Calculated properties

| Compound | Space group | System | Method | Remark | Result |
|---|---|---|---|---|---|
| ZrSiO4 | I41/amd | Al on Si's site, net spin 1 μB at charge 0 and 0 μB at charge -1 | DD-r2SCAN | the same atoms are lower as another defect; such values missed their lab check | vertical emission energy if radiative (electron capture at charge 0) 4.84 eV; vertical photoionization energy (electron release from charge -1) 7.47 eV; vertical emission energy if radiative (hole capture at charge -1) 0.21 eV; vertical photoionization energy (hole release from charge 0) 2.84 eV |
| hydroxylated α-Al₂O₃(0001), with 5.1 terminal OH and 5.1 bridging OH per nm² | - | reaction O-H* + SiH2Cl2 → O-SiH2Cl* + HCl (first ligand exchange), 1.37 nm² cell | r2SCAN+rVV10 | - | length of the new Si-O bond in the product 1.60 Å |
| Pt2Si | I4/mmm | free-standing 0.81 nm thick (112) film, 4 atomic layers, 300 K, current along [11-1] | DFT (r2SCAN) | not checked against measurements | ballistic conductance per width (Fermi level shifted by -0.2 eV) 8.81 G₀/nm; ballistic conductance per width (Fermi level shifted by -0.1 eV) 8.70 G₀/nm; ballistic conductance per width (Fermi level shifted by +0.1 eV) 8.88 G₀/nm; ballistic conductance per width (Fermi level shifted by +0.2 eV) 9.06 G₀/nm |
| gaseous Mo(CO)3 | - | name: tricarbonylmolybdenum | ωB97M-V//ωB97X-D3(BJ) | - | adiabatic electron affinity 1.08 eV |
| gaseous Ir(allyl) | - | name: (allyl)iridium | binary-encounter-Bethe (BEB) theory on G0W0 levels//ωB97X-D3(BJ) | not checked against measurements | electron-impact ionization rate coefficient (Maxwellian electrons, kT = 2 eV) 2.1e-15 m³/s; electron-impact ionization rate coefficient (Maxwellian electrons, kT = 3 eV) 1e-14 m³/s; electron-impact ionization rate coefficient (Maxwellian electrons, kT = 5 eV) 4.4e-14 m³/s; electron-impact ionization rate coefficient (Maxwellian electrons, kT = 10 eV) 1.7e-13 m³/s |
| wurtzite AlN | P63mc | Sr on Al's site, charge +1, spin 1, about Cs symmetry, nucleus: N with 4 Al at 1.86 to 1.91 Å, 2.77 Å from the atom with the most spin, mean of 2 alike | hybrid DFT (HSE06) | - | principal ¹⁴N hyperfine value (smallest in size) 0.54 MHz; principal ¹⁴N hyperfine value (middle in size) 0.54 MHz; principal ¹⁴N hyperfine value (largest in size) 5.51 MHz; core-polarization part of the isotropic ¹⁴N hyperfine coupling -1.56 MHz |
| a-In-Ga-Zn-O (In:Ga:Zn = 3:2:1) containing an H_i defect | - | 174-atom sample no. 1 | DD-PBE0 + transition-state theory with r2SCAN prefactors | a learned potential made the glass; the activation energy is too high, to judge by measurements | log10 of the defect's diffusivity in cm²/s (charge +1, at 100 °C) -16.7; log10 of the defect's diffusivity in cm²/s (charge +1, at 200 °C) -13.6; log10 of the defect's diffusivity in cm²/s (charge +1, at 300 °C) -11.6; log10 of the defect's diffusivity in cm²/s (charge +1, at 400 °C) -10.2 |
| the aqueous conversion of [Hf(C6H5O)(OH)3(H2O)2] (distorted octahedral, singlet, ligand bound by 1 phenolic O) to [Hf(C6H5O)(OH)3(H2O)3] (pentagonal bipyramidal, singlet, ligand bound by 1 phenolic O) | - | balanced by liquid water; ligand, in any protonation state: phenolate | LC-ωPBE-D3(BJ)/SMD//B3LYP-D4 with no outer waters | not checked against measurements | standard Gibbs energy change at 25 °C 30.2 kJ/mol |
| wurtzite GaN | P6₃mc, No. 186 | vacancy-Cd pair (V_N–Cd_Ga), charge +1, spin 1/2, about Cs symmetry, nucleus: Ga with 4 N at 1.93 to 1.99 Å, 6.23 Å from the atom with the most spin, mean of 2 alike | DD-PBE0 on HSE06 geometries | this charge is never the stable one; rough, as it's sensitive to the k-mesh; the isotropic part lacks core polarization | isotropic ⁶⁹Ga hyperfine coupling a 23.4 MHz; axial ⁶⁹Ga hyperfine coupling b (A∥ = a + 2b) 1.47 MHz |
| initially bare cubic TaN(100), then modified (added F: 10.4 per nm²) | - | recoil ejection of F from the surface, kick along the outward normal to the F atom, which has 1 F-Ta bond to the surface and is outermost, 0.77 nm² cell at 0 K, one trajectory after a recoil of 6.123 eV | r2SCAN molecular dynamics | - | force pulling the F back (at 7.21 fs) 4.34 eV/Å; force pulling the F back (at 16.39 fs) 3.04 eV/Å; force pulling the F back (at 28.96 fs) 1.26 eV/Å; force pulling the F back (at 42.3 fs) 0.56 eV/Å; force pulling the F back (at 59.14 fs) 0.27 eV/Å |
| Si₂Cl₆ adsorbate on the Si-terminated (011) surface of IrSi (axis setting b < a < c) precovered with 10.2 P atoms per nm² | - | 1.57 nm² cell | rev-vdW-DF2 | - | longest Cl-Si bond length within the adsorbate 2.06 Å; Si-Si bond length within the adsorbate 2.37 Å |
| a free-standing (-111) film of 6 cation layers cut from monoclinic (P21/c) HfO2 | - | bare, doped with 2 Sc for Hf and 1 O vacancy per 44 Å² cell, dopants in the second cation layer | LDA on r2SCAN+rVV10 geometries | not checked against measurements; includes a move of the O vacancy to the surface | solution energy (taking up bixbyite Sc2O3 and giving off monoclinic HfO2) 0.421 eV per Sc; change on doping in the vacuum-level step (face near the dopants minus far face) -0.66 eV |
| AlH(CH₃)₂(ad) → Al(CH₃)₂(ad) + H(ad) on Al/Ni-terminated NiAl(110) precovered with 22.4 × 10¹⁴ Ni atoms/cm² | - | 0.94 nm² cell | RPBE//rev-vdW-DF2 | - | energy of the transition state relative to the gas-phase reactant -1.80 eV; energy of the transition state less that on the clean surface, both relative to the gas -0.79 eV |
| short-circuited Ru(0001)/HfO₂(111)/Ru(0001) capacitor with a polar Pca2_1 film | - | 6 cation planes thick, hcp Ru strained to fit the film, abrupt single-domain model, polarization counted from cubic fluorite, with 1/2 O added and 1/2 H added for each outermost cation at its top interface, polarized away from the top interface | PBEsol on r2SCAN+rVV10 geometries | the same calculation in HSE06 missed its lab check | electron barrier (interface that the polarization points away from) 2.21 eV; electron barrier (interface that the polarization points toward) 2.04 eV; hole barrier (interface that the polarization points away from) 2.13 eV; hole barrier (interface that the polarization points toward) 2.31 eV |
| hydroxylated monoclinic HfO2(-111), with 2.3 terminal OH and 2.3 bridging OH per nm² | - | surface Hf atom (bonded to 6 O, and to O of the adsorbate; 1.5 Å below the adsorbate-free surface's top heavy atom) beside the adsorbed product of the step O-ZnEt* + H2O → O-Zn(OH)* + C2H6 (earlier: ZnEt2 binds at O-H and loses Et as C2H6), coverage 0.76 per nm² | HSE06 ΔSCF on r2SCAN+rVV10 geometries | its lab check passed, but had no case like this; the product may have lower forms; less sure for a transition metal in a compound | core-level Hf 4f7/2 binding-energy shift (relative to the substrate's own line) 0.14 eV |
| MgZnO₂ (Pmc21) with Cl replacing 6.25% of the O atoms, i.e. 2.6×10²¹ Cl atoms per cm³ | - | ordered alloy, periodic array of neutral dopants, site beside 2 Mg and 2 Zn, at the undoped r2SCAN lattice, site symmetry m, no spin-orbit coupling | TASK on r2SCAN geometries | not checked against measurements; another form is close in energy, and other methods may prefer it | Fermi level above the conduction band edge (undoped host with as many electrons in jellium) 1.511 eV |
| α-cristobalite SiO2(101) with 4.9 single silanols per nm² | - | band of the O-H stretch of weakly hydrogen-bonded OH bonded to Si (one mode per cell) at the reacting site after the step Si-O-H* + HfCl4 → Si-O-HfCl3* + HCl (earlier: SiCl4 binds at O-H and loses Cl as HCl, then H2O replaces the grafted group's Cl with OH, releasing HCl (three times)), 1.6 nm² cell | DFT-PBEsol | such values missed their lab check in r2SCAN+rVV10; the product may have lower forms | harmonic wavenumber 3341 cm-1 |
| Al3Sc | Pm-3m | randomly placed interstitial H atoms, 12.0 per 100 lattice sites, begun on the site that a learned potential chose | r2SCAN on PBEsol geometries | the interstitials may not be on their most stable site | change in energy per interstitial (if begun instead on the site that a DFT search chose) 0.03 eV |
| the gas-phase ligand exchange Ta((CH3)3CN)(N(CH3)2)3 + SiH(CH3)3 → TaH((CH3)3CN)(N(CH3)2)2 + Si(CH3)3(N(CH3)2) | - | - | PW6B95-D3(BJ)//ωB97X-D3(BJ) | not checked against measurements | activation enthalpy at 298 K (from separated reactants, singlet path) 40.8 kJ/mol |
| Re_6 cluster supported on a MoS₂ monolayer | - | lowest form found, unreacted with the surface | r2SCAN+rVV10 | this method missed its lab check | energy per atom relative to the bulk metal 3.14 eV; binding energy per atom against free atoms (positive if bound) 4.82 eV |
| zinc-blende InP | F-43m | P on In's site next to a vacancy of In, charge 0, spin 1/2, about Cs symmetry, nucleus: In with 4 P at 2.55 to 2.57 Å, 2.55 Å from the atom with the most spin | PBEsol on HSE06 geometries | a lower, rearranged state exists | net spin on the atom (in its Voronoi cell) 0.005 electrons |
| α-As₂Te₃ | C2/m, No. 12 | Bi atom occupying a Te lattice site (Bi_Te), on the 4i site with 3 As neighbours at a mean 2.80 Å | r2SCAN+rVV10 | this charge state isn't settled | distance from the Bi atom to its nearest neighbour, As (charge +1) 2.82 Å; displacement of the Bi atom from the lattice site (charge +1) 0.90 Å; distance from the Bi atom to its nearest neighbour, As (charge -1) 2.82 Å; displacement of the Bi atom from the lattice site (charge -1) 0.39 Å |
| O interstitial near the amorphous ZrO₂/amorphous Al₂O₃ interface | - | 3.2 Å into the amorphous ZrO2 from interface 2, bonded to 2 O at charge +2, bonded to 3 Zr at charge -2, Fermi level at the VBM of amorphous ZrO2, against O2 molecules | hybrid DFT (HSE06) | one site in one model; the defect moves or rebonds away from this site; its depth differs with its charge; not checked against measurements | formation energy (charge -1) 2.85 eV |
| RuTi | Pm-3m | Sc on Ru's site | PBEsol on r2SCAN geometries | not checked against measurements; may not be converged with the cell's size | solution energy (against bulk Sc and bulk Ru) 2.52 eV |
| cleavage of one H atom from adsorbed CH₂CCC to form CHCCC* and H* on the Sc/Si termination of ScSi(010) (axes chosen so that c < a < b) | - | - | harmonic transition-state theory on optB88-vdW//rev-vdW-DF2 | the same calculation in rev-vdW-DF2 missed its lab check on barriers | log10 of the forward rate constant in s⁻¹ (200 °C) 3.0; log10 of the forward rate constant in s⁻¹ (300 °C) 4.8; log10 of the forward rate constant in s⁻¹ (400 °C) 6.0; log10 of the backward rate constant in s⁻¹ (300 °C, per site at unit coverages) 6.4 |
| Ru(0001) surface with a monolayer of hydrogen adsorbed at fcc hollow sites | - | N atom (in C16H41HfN4, which has no bond to the surface; bonded to H, 2 C and Hf) of reacted Hf(NEt2)4 (turned into C16H41HfN4 (with H from the slab, with no bond to the surface)), coverage 0.63 per nm² | r2SCAN+rVV10 | other products may be lower | bond length N-H 1.03 Å; shortest bond length N-C 1.49 Å; longest bond length N-C 1.50 Å; bond length N-Hf 2.31 Å; height above the adsorbate-free surface's top heavy atom 3.8 Å |
| six-coordinate site of α-AlF₃(01-12) | - | ligand transfer F* + SOCl2 → Cl* + SOFCl, which hands Cl to a top Al atom (originally bonded to 6 F), 1.92 nm² cell | r2SCAN+rVV10 | this method missed its lab check on barriers; a lower path may exist; the saddle may be that of another motion | activation barrier (from the adsorbed state) 1.05 eV; transition-state energy (relative to the separated reactants) -0.47 eV; reverse barrier (from the adsorbed products) 0.35 eV; overall barrier (largest rise from any state to a later one, desorption included) 1.82 eV |
| SiCl(CH₃)₃ + GeH₂ → CH₃Si(CH₃)₂GeH₂Cl (insertion, gas phase) | - | - | transition-state theory with Eckart tunneling on CCSD(T)//ωB97X-D3(BJ) | the same calculation in ωB97M-V missed its lab check on rates; may be far slower at low pressure; its basis overbinds saddles with such heavy atoms, so the barrier is probably too low | log10 of the rate constant in cm³ molecule⁻¹ s⁻¹ (100 °C, high-pressure limit) -17.5; log10 of the rate constant in cm³ molecule⁻¹ s⁻¹ (200 °C, high-pressure limit) -16.8; log10 of the rate constant in cm³ molecule⁻¹ s⁻¹ (300 °C, high-pressure limit) -16.4; log10 of the rate constant in cm³ molecule⁻¹ s⁻¹ (400 °C, high-pressure limit) -16.0 |
| bare Rh(111) surface | - | band of the rock of CH3 bonded to Al (mixed with the Al-C stretch of CH3 bonded to Al; 2 modes per cell) at the reacting site after the step AlMe3 → AlMe2* + Me*, 1.0 nm² cell | DFT-PBEsol | such values missed their lab check in r2SCAN+rVV10; the product may have lower forms | harmonic wavenumber (intensity-weighted mean) 637 cm-1 |
| a-InGaZnO (In:Ga:Zn = 2:2:1) | - | In atom (bonded to 5 O; 2.62 Å from the defect) at interstitial H (charge -1; as a hydroxyl; nearest metals In at 2.6 Å, Ga at 2.7 Å, In at 2.8 Å, Ga at 2.8 Å and In at 2.8 Å) | HSE06 on r2SCAN geometries | such values missed their lab check, which had only other elements; a learned potential made the glass; metals trap two of the electrons, and in HSE06 such forms are almost never as stable as charge +1; includes a lasting rearrangement of the glass | quadrupole coupling C_Q of ¹¹⁵In -316 MHz |
| amorphous ternary oxide containing indium and gallium in a mole ratio of 1 to 5 | - | Ga atom (bonded to 4 O; 3.88 Å from the defect) at interstitial H (charge -1; as H on metal; nearest metals Ga at 1.6 Å, Ga at 2.9 Å, In at 3.4 Å, In at 3.4 Å and Ga at 3.5 Å) | DFT (r2SCAN) | such values missed their lab check; a learned potential made the glass; usually not the lowest form at this charge | quadrupole coupling C_Q of ⁷¹Ga -16.2 MHz; field-gradient asymmetry η 0.43 |
| Ni₃₆Al₂₄N₄₀ as a non-crystalline solid | - | melt-quenched, begun with parallel moments | r2SCAN on PBEsol geometries | some light atoms bonded to each other; its elements have begun to separate, so it may depend on the cell's size; not fully relaxed; this functional tends to overestimate metals' moments; a learned potential made the glass | density of states at the Fermi level 0.33 states/(eV atom) |